Formula  Case  Functional  Remark  Ti 2p3/2 XPS peak position on a Fermi-referenced binding-energy scale calibrated with one measured line [eV]
bare C54-TiSi2(001)  surface Ti atom (bonded to 8 Si, and to O of the adsorbate; 0.1 Å above the adsorbate-free surface's top heavy atom; one of 2 alike) beside reacted MoO2Cl2 (split into ClMoO2 (on Si and Ti) and Cl (on Ti)), coverage 0.64 per nm²  RPBE ΔSCF on r²SCAN+rVV10 geometries  its lab check passed, but had no case like this; the thin slab distorts; the surface is metastable, as it has a lower form; its calibration, in a metal, may not carry over; other products may be lower  454.18
bare TiN(100)  surface Ti atom (bonded to 5 N, and to Cl of the adsorbate; 0.1 Å above the adsorbate-free surface's top heavy atom; one of 2 alike) beside the adsorbed product of the step HfCl3* → HfCl2* + Cl* (earlier: HfCl4 dissociates at its bond to Cl), coverage 0.86 per nm²  r²SCAN ΔSCF on r²SCAN+rVV10 geometries  its lab check passed, but had no case like this; its calibration, in a metal, may not carry over; the product may have lower forms  455.31